Relaxed structures from a DFT study of a neutral Ge atom on Si's site in clean Si(001)-2×1, with its top layer of P

They can include metastable forms and reference structures, such as a clean host or a free molecule. Learned potentials proposed many of the starting structures, and made any amorphous part.

A slab (GeH32P16Si207), relaxed in r2SCAN+rVV10 with the first 64 atoms held:
256
Lattice="15.3748 0 0 0 15.3748 0 0 0 32.5" pbc="T T F"
H 1.133 1.922 6
H 2.711 1.922 6
H 4.977 1.922 6
H 6.554 1.922 6
H 8.82 1.922 6
H 10.398 1.922 6
H 12.664 1.922 6
H 14.242 1.922 6
H 1.133 5.766 6
H 2.711 5.766 6
H 4.977 5.766 6
H 6.554 5.766 6
H 8.82 5.766 6
H 10.398 5.766 6
H 12.664 5.766 6
H 14.242 5.766 6
H 1.133 9.609 6
H 2.711 9.609 6
H 4.977 9.609 6
H 6.554 9.609 6
H 8.82 9.609 6
H 10.398 9.609 6
H 12.664 9.609 6
H 14.242 9.609 6
H 1.133 13.453 6
H 2.711 13.453 6
H 4.977 13.453 6
H 6.554 13.453 6
H 8.82 13.453 6
H 10.398 13.453 6
H 12.664 13.453 6
H 14.242 13.453 6
Si 0 1.922 6.968
Si 3.844 1.922 6.968
Si 7.687 1.922 6.968
Si 11.531 1.922 6.968
Si 0 5.766 6.968
Si 3.844 5.766 6.968
Si 7.687 5.766 6.968
Si 11.531 5.766 6.968
Si 0 9.609 6.968
Si 3.844 9.609 6.968
Si 7.687 9.609 6.968
Si 11.531 9.609 6.968
Si 0 13.453 6.968
Si 3.844 13.453 6.968
Si 7.687 13.453 6.968
Si 11.531 13.453 6.968
Si 0 0 8.327
Si 3.844 0 8.327
Si 7.687 0 8.327
Si 11.531 0 8.327
Si 0 3.844 8.327
Si 3.844 3.844 8.327
Si 7.687 3.844 8.327
Si 11.531 3.844 8.327
Si 0 7.687 8.327
Si 3.844 7.687 8.327
Si 7.687 7.687 8.327
Si 11.531 7.687 8.327
Si 0 11.531 8.327
Si 3.844 11.531 8.327
Si 7.687 11.531 8.327
Si 11.531 11.531 8.327
Si 1.922 0 9.679
Si 5.766 0 9.689
Si 9.609 0 9.679
Si 13.453 0 9.689
Si 1.922 3.844 9.679
Si 5.766 3.844 9.689
Si 9.609 3.844 9.679
Si 13.453 3.844 9.689
Si 1.922 7.687 9.679
Si 5.766 7.687 9.689
Si 9.609 7.687 9.679
Si 13.453 7.687 9.689
Si 1.922 11.531 9.679
Si 5.766 11.531 9.689
Si 9.609 11.531 9.679
Si 13.453 11.531 9.689
Si 1.922 1.922 11.033
Si 9.609 1.922 11.033
Si 1.922 5.766 11.033
Si 9.609 5.766 11.033
Si 1.922 9.609 11.033
Si 9.609 9.609 11.033
Si 1.922 13.453 11.033
Si 9.609 13.453 11.033
Si 5.766 1.922 11.052
Si 13.453 1.922 11.052
Si 5.766 5.766 11.052
Si 13.453 5.766 11.052
Si 5.766 9.609 11.052
Si 13.453 9.609 11.052
Si 5.766 13.453 11.052
Si 13.452 13.453 11.052
Si 0.011 1.922 12.401
Si 3.833 1.922 12.401
Si 7.699 1.922 12.402
Si 11.519 1.922 12.401
Si 0.011 5.766 12.401
Si 3.832 5.766 12.401
Si 7.699 5.765 12.401
Si 11.519 5.766 12.401
Si 0.011 9.609 12.401
Si 3.833 9.609 12.401
Si 7.699 9.609 12.402
Si 11.519 9.609 12.402
Si 0.011 13.453 12.4
Si 3.833 13.453 12.401
Si 7.699 13.453 12.401
Si 11.519 13.453 12.401
Si 0.017 -0.001 13.759
Si 3.827 0 13.76
Si 7.705 0 13.76
Si 11.513 0 13.76
Si 0.017 3.844 13.76
Si 3.826 3.844 13.761
Si 7.705 3.844 13.761
Si 11.513 3.844 13.761
Si 0.017 7.687 13.76
Si 3.826 7.687 13.761
Si 7.705 7.687 13.761
Si 11.513 7.687 13.761
Si 0.017 11.531 13.759
Si 3.827 11.531 13.76
Si 7.705 11.531 13.76
Si 11.513 11.531 13.76
Si 5.766 0 15.083
Si 13.453 0 15.082
Si 5.766 3.844 15.083
Si 13.453 3.844 15.082
Si 5.766 7.687 15.083
Si 13.453 7.687 15.083
Si 5.766 11.531 15.083
Si 13.453 11.531 15.082
Si 1.922 -0.001 15.154
Si 9.609 0 15.156
Si 1.922 3.844 15.156
Si 9.609 3.844 15.157
Si 1.922 7.687 15.156
Si 9.609 7.687 15.157
Si 1.922 11.532 15.154
Si 9.609 11.531 15.156
Si 5.766 1.922 16.427
Si 13.453 1.922 16.425
Si 5.766 5.766 16.428
Si 13.452 5.766 16.427
Si 5.766 9.609 16.427
Si 13.453 9.609 16.425
Si 5.766 13.453 16.427
Si 13.454 13.453 16.425
Si 1.92 1.921 16.528
Si 9.609 1.922 16.531
Si 1.922 5.766 16.531
Si 9.609 5.766 16.532
Si 1.92 9.61 16.528
Si 9.608 9.609 16.531
Si 1.924 13.453 16.53
Si 9.609 13.453 16.53
Si 3.896 1.919 17.834
Si 7.632 1.923 17.84
Si 11.586 1.922 17.836
Si 15.319 1.922 17.836
Si 3.899 5.766 17.838
Si 7.632 5.766 17.839
Si 11.585 5.766 17.839
Si 15.319 5.766 17.837
Si 3.896 9.612 17.834
Si 7.632 9.608 17.84
Si 11.586 9.609 17.836
Si 15.319 9.61 17.836
Si 3.9 13.453 17.838
Si 7.633 13.453 17.838
Si 11.587 13.453 17.835
Si 15.322 13.453 17.835
Si 3.925 0 19.198
Si 7.609 0 19.198
Si 11.612 0 19.194
Si 15.298 -0.001 19.194
Si 3.918 3.839 19.193
Si 7.608 3.846 19.201
Si 11.609 3.842 19.198
Si 15.293 3.843 19.196
Si 3.918 7.692 19.193
Si 7.608 7.686 19.201
Si 11.609 7.689 19.198
Si 15.293 7.688 19.195
Si 3.925 11.531 19.198
Si 7.609 11.531 19.198
Si 11.612 11.531 19.194
Si 15.298 11.532 19.194
Si 1.923 0 20.392
Si 9.612 0.001 20.391
Si 1.919 3.842 20.392
Si 9.61 3.841 20.398
Si 1.919 7.689 20.392
Si 9.609 7.69 20.398
Si 1.923 11.531 20.392
Si 9.612 11.53 20.391
Si 5.768 0.001 20.715
Si 13.456 -0.001 20.708
Si 5.758 3.836 20.709
Si 13.452 3.843 20.713
Si 5.758 7.695 20.709
Si 13.452 7.688 20.713
Si 5.767 11.53 20.715
Si 13.455 11.532 20.708
Si 1.924 1.921 21.678
Si 9.612 1.918 21.682
Si 1.908 5.766 21.674
Si 9.634 5.766 21.678
Si 1.924 9.61 21.678
Si 9.612 9.613 21.683
Si 1.924 13.453 21.677
Si 9.613 13.453 21.674
Si 5.772 1.92 22.141
Si 13.457 1.918 22.128
Si 5.713 5.766 22.109
Si 13.452 5.765 22.134
Si 5.772 9.611 22.141
Si 13.457 9.613 22.128
Si 5.769 13.453 22.133
Si 13.456 13.453 22.129
Si 0.221 1.92 23.243
Si 3.624 1.921 23.245
Si 11.319 1.915 23.243
Si 0.214 5.765 23.245
Si 3.6 5.766 23.246
Si 0.221 9.612 23.243
Si 3.624 9.609 23.245
Si 11.319 9.616 23.243
Si 0.223 13.452 23.243
Si 3.625 13.454 23.245
Si 7.914 13.453 23.243
Si 11.315 13.453 23.241
Si 7.919 1.909 23.259
Ge 7.876 5.765 23.255
Si 11.317 5.766 23.254
Si 7.919 9.623 23.259
P 0.773 -0.001 24.518
P 3.072 0 24.518
P 0.766 3.842 24.518
P 3.063 3.843 24.519
P 10.776 3.828 24.521
P 0.767 7.689 24.517
P 3.064 7.688 24.519
P 10.776 7.703 24.52
P 0.772 11.532 24.518
P 3.071 11.531 24.519
P 8.467 11.544 24.521
P 10.766 11.537 24.519
P 8.467 15.363 24.521
P 10.767 15.37 24.519
P 8.485 3.791 24.572
P 8.486 7.739 24.572
